Calculated properties

Sc2Cu2Sn [P4/mbm] by r²SCAN -> energy of formation -0.47 eV per atom
Rh3In4 [R-3m] by r²SCAN -> nearest neighbours (Rh–In) 2.71 Å
Sr2Au6Zn3 [R-3c] by r²SCAN -> elastic constant (C11) 121 GPa, elastic constant (C12) 69.4 GPa, elastic constant (C13) 73.0 GPa, elastic constant (C33) 107 GPa, elastic constant (C44) 29.3 GPa, elastic constant (C14) -8.2 GPa
SrAuGa2Ge [Imm2] by r²SCAN -> elastic constant (C11) 82.7 GPa, elastic constant (C12) 50.8 GPa, elastic constant (C13) 70.2 GPa, elastic constant (C22) 92.3 GPa, elastic constant (C23) 49.7 GPa, elastic constant (C33) 102 GPa
TaNb6Ru [I4/mmm] by r²SCAN -> shear modulus 58.6 GPa, Young's modulus 160 GPa, Poisson ratio 0.36, density 10.1 g/cm³, hydrostatic bulk modulus 196 GPa, universal anisotropy index 0.52
In3GaSn2 [Cmmm] by r²SCAN -> interband ε2 (3 eV) 9.2, interband ε2 (5 eV) 1.9
RbAg2Br2Cl [P21/m] by r2SCAN+rVV10 -> electron density of states mass 0.46 m_e, effective density of conduction states at 300 K 7.9e+18 per cm³, distance to the next conduction band 2.42 eV, hole mass 4.9 m_e, hole density of states mass 7.2 m_e, effective density of valence states at 300 K 4.9e+20 per cm³
rhombohedral B4C [R-3m] by HSE -> calculated band gap 2.53 eV [expt.: band gap 2.09 eV (boron carbide, exact stoichiometry not stated; later revised value)]